## a free-standing (011) film of 5 cation layers cut from polar orthorhombic (Pmn21) HfO2, indexed on a 3.4 × 5.1 × 3.8 Å cell, at +1.5% biaxial strain, bare
LDA on r2SCAN+rVV10 geometries results
remark: not checked against measurements
energy of the equally strained parent crystal relative to the unstrained bulk monoclinic (P21/c) phase: 132.2 meV per cation
vacuum level of the positively polarized surface relative to the negatively polarized surface: 0.00 eV

## gaseous SbH2(SiMe3), name: dihydrido(trimethylsilyl)antimony
ωB97X-D3(BJ) results
net atomic charge of antimony in the Hirshfeld scheme: 0.05 e
Hirshfeld charge q per single-atom H ligand on the central Sb: -0.06 e
Hirshfeld charge on the trimethylsilyl ligand: 0.06 e

## pristine Mo(110), MoOF4 adsorbed on a full inhibitor layer of butanethiol (bound by BuSH → C4H9S* + ½ H2; 5.9 per nm²), 1.54 nm² cell
optB88-vdW//r2SCAN+rVV10 results
remark: not checked against measurements; it binds more strongly between the inhibitors; the adsorbed precursor is ionized, so this holds only at about one per cell
molecular E_ads, negative for exothermic adsorption: -1.19 eV

## gaseous SiH(OH)3, name: trihydroxysilane
ωB97X-D3(BJ) results
distance from central Si to ligand H: 1.473 angstrom
distance from central Si to ligand O: 1.637 angstrom
minimum bond angle θ(H–Si–O): 105 deg
θ_max(H–Si–O): 113 deg
minimum O-Si-O angle: 105 deg
widest O–Si–O angle: 114 deg

## first intermediate in the aqueous cleavage of the Ge-N bond of Ge(OH)3-NHGeH3 (a cluster model of germanium oxynitride) by HF2⁻, 3 further explicit waters, etchant at 1 mol/L, associative path; at this point: adduct
B3LYP-D4/C-PCM results
interatomic distance r(Ge-N) for the bond to the departing group: 2.025 angstrom
length of the new Ge-F bond: 1.870 angstrom
entering group–reaction centre–leaving group bond angle: 174 deg

## single gas-phase pair of neutral Ga and Hf atoms, lowest electronic state found, the interaction energy over the bare nuclei's repulsion
scalar-relativistic r2SCAN results
remark: not checked against measurements
screening function at an interatomic distance of 0.35 Å: 0.0854
screening function at an interatomic distance of 0.4 Å: 0.0657
screening function at an interatomic distance of 0.45 Å: 0.0516
screening function at an interatomic distance of 0.5 Å: 0.0412
screening function at an interatomic distance of 0.6 Å: 0.0264
screening function at an interatomic distance of 0.7 Å: 0.0168

## phosphorus substituted for silicon at the (110) twin boundary in MnP-structured NiSi, 1.47 solute atoms per nm²
r2SCAN + Landauer transport results
remark: this method missed its lab check on pure metals' clean boundaries; may not be converged
excess specific resistance relative to the clean boundary: 0 fΩ m²
specific resistance: 1.17 fΩ m²
mean electron reflection probability: 41.4 %
G/A (Landauer): 0.3546 ×10¹⁵ S/m²

## Li₂Sb (#190), r2SCAN structure
r2SCAN+SOC + Boltzmann transport with a constant mean free path results
remark: the same calculation in r2SCAN missed its lab check; may not be converged; so anisotropic that a polycrystal's value can lie far from the mean
nH(295 K) from the magnitude of the mean Hall coefficient: 0.0855 ×10²² cm⁻³

## the gas-phase reaction GeBr4 → GeBr3 + Br
ωB97M(2)//PBE0-D3(BJ) results
BDE at 298 K: 303.5 kJ mol⁻¹

## polar Pca2₁ phase of Hf₀.₅Zr₀.₅O₂ with 12.5 cat.% Dy and compensating vacancies on 3.12% of O sites, stress-free, one quasi-random Hf14Zr14Dy4O62 cell, single domain, axis 1 the long one and 3 along the polarization as counted from fluorite
HSE06 hybrid DFT results
remark: not checked against measurements
C11: 313 GPa
C22: 384 GPa
C33: 387 GPa
C23: 130 GPa
C13: 101 GPa
C12: 132 GPa

## antiparallel (AP) bilayer HfSe₂ at 50% of the sliding displacement from AbC/AcB to AbC/BaC, under a vertical pressure of 2 GPa, sites lettered from the bottom, anions in capitals
DFT-LDA results
remark: not checked against measurements
ΔE (ΔH) relative to AbC AcB stacking: 24.03 meV per unit cell
vertical distance between the nearest atomic planes of adjacent layers: 2.859 angstrom

## MoOCl(ad) → MoO(ad) + Cl(ad) on β-Mo₂N(001) (Mo/N-terminated)
r2SCAN+rVV10//rev-vdW-DF2 results
remark: this method puts whole depositions too far uphill
ΔEr (each adsorbed species calculated separately): 1.02 eV